DFT results

Sr2MgN6C6O6 (space group R-3); r²SCAN; average volume per atom 10.6 Å³/atom
CsBiSe2 (space group R3m); PET-OMAD-S (machine-learned potential); average volume per atom 33.1 Å³/atom
In2Al2AsP3 (space group P3m1); PET-OMAD-S (machine-learned potential); average volume per atom 23.4 Å³/atom
In3VO4 (space group Imm2); HISS; average volume per atom 18.8 Å³/atom
Cd1 In6 O12 Sr3 Te1 (space group R3m, no. 160); r²SCAN; average volume per atom 22.3 Å³/atom
C4 Ge1 Si3 Sn2 (space group R3m, no. 160), at a pressure of 6 GPa; PET-OMat-S (machine-learned potential); average volume per atom 14.1 Å³/atom
Al1 Cu1 N1 (space group P4/nmm, no. 129), at a pressure of 12 GPa; r²SCAN; average volume per atom 9.4 Å³/atom
AlTe (space group R-3m), -1.5% biaxial strain in the (0001) plane; r2SCAN+rVV10; average volume per atom 30.8 Å³/atom
C4 Mo1 Nb2 V1 (space group R3m, no. 160); SevenNet-l3i5 (machine-learned potential); average volume per atom 10.6 Å³/atom
Mo2 N2 Ti1 V1 (space group Imm2, no. 44); PET-OMAD-S (machine-learned potential); average volume per atom 11.3 Å³/atom
Na2B2ZrO6 (space group R-3m); r²SCAN; average volume per atom 11.6 Å³/atom
Pd1 Ti4 (space group I4/mmm, no. 139); PBEsol; average volume per atom 16.0 Å³/atom
Ag1 Pd1 (space group P4/nmm, no. 129), superlattice period 2 + 2; PBEsol; average volume per atom 15.5 Å³/atom
TiZr2Si2 (space group P4/mbm); r²SCAN; average volume per atom 17.7 Å³/atom
Ag1 Cu1 Ge1 Hg1 Se4 (space group I4̄, no. 82); N12; average volume per atom 24.6 Å³/atom
Mg1 S4 Te2 Zn5 (space group Cm, no. 8); AM05; average volume per atom 23.3 Å³/atom